First-principles data

## Hf₃Pd₃Zn₂ (P6₃/mcm), substitutional Ni on the Zn site (NiZn), substitution level 1/8
HSE06 results
substitution energy: 0.8 eV

## CsBeF₃ (P2₁2₁2₁), (100) surface plane, slab thickness = 7.2 Å
sX-LDA results
calculated lowest direct band-gap energy E_dir: 8.556 eV

## Ca₂SF₂ (P3̄m1)
r2SCAN+D3(BJ) results
calculated band gap Eg: 4.1 eV

## ScAsS (P4/nmm)
r2SCAN results
lattice parameter a: 3.666 Å
c-axis length: 8.080 Å

## hcp Ni (P6₃/mmc), Si at a substitutional site (SiNi), substitution level 1/36
PBEsol results
density of electronic states g(E) within roughly 0.4 eV on either side of the Fermi level: 1.573 states/eV per atom
spin polarization near the Fermi level: -63.89 %
largest local magnetic moment (spin contribution): 0.687 μ_B

## La₃IrPt₂ (C2/m), (100) surface plane, slab thickness = 20.6 Å
PBEsol results
workfunction: 3.2 eV

## Ta2VMo3 (P4/mmm), (101) surface, 9.0 Å film
PET-MAD-S 1.6 (machine-learned potential) results
surface energy: 3.2 J/m2

## BeZnCd₈S₄Te₆ (Pm)
PET-OMat-S (machine-learned potential) results
bulk modulus B: 42 GPa